DFT results

Formula, Symmetry, Functional, Atomic volume [Å3/atom]
Sr2MnReSi2, P-4m2, r2SCAN, 25.2